| compound | space group | case | theory | remark | effective mass of electrons [m_e] | measured |
|---|---|---|---|---|---|---|
| C8H4Cr2Te8P2 | Cmce | - | DFT-HSE06 | doubtful | 0.60 | - |
| ScTa3O9 | Pnma, orthorhombic | - | DFT-r2SCAN | - | 1.13 | - |
| In2Ga3Al3Sb8 | P3m1, trigonal | - | DFT-HSE06 | - | 0.08 | - |
| BaAlGeH | P3m1, trigonal | uniaxial strain ε = +0.5% along [0001] | DFT (LDA) | - | 0.25 | - |
| CaTeO3 (calcium tellurite) | P21/c, monoclinic | keeping the SrTeO3 lattice | DFT-r2SCAN | - | 1.69 | - |
| In4AlP2Sb3 | C2, monoclinic | [001]–[010] shear strain: +1.8% | DFT-HSE06 | - | 0.06 | - |
| ramsdellite titanium(IV) oxide | - | uniaxial strain ε = -1.5% along [010] | GFN1-xTB (tight binding) | doubtful | 3.38 | unstrained TiO2 (anatase, I41/amd): electron mass 1 m_e (approximate) |
| C18H14O2S2 | P-1, triclinic | 2 GPa | SCC-DFTB+LJ (tight binding) | doubtful | 3.31 | - |
| NaTlIn2ICl3 | Pm | - | DFT (LDA) | - | 0.48 | - |
| ordered InP0.5As0.5 | R-3m, rhombohedral | - | r²SCAN+D3(BJ) | - | 0.05 | - |
| Ga6Te2Se3S | P3m1, trigonal | - | r²SCAN+D3(BJ) | - | 0.17 | - |
| B6P5As | Cm, monoclinic | - | mBJ | doubtful | 0.33 | - |
| PbAs2S4 | R-3m | - | DFT-HSE06 | - | 0.22 | - |
| Bi2SO5 | P1, triclinic | - | vdW-DF-cx | - | 0.54 | - |
| Y2Si2O7 (YPS) | Fd-3m, cubic | uniaxial strain ε = -0.5% along [110] | DFT-PBEsol | doubtful | 1.22 | - |
| CS2 (carbon bisulfide) | P42/mnm, tetragonal | - | HSE06+D3 | - | 1.54 | - |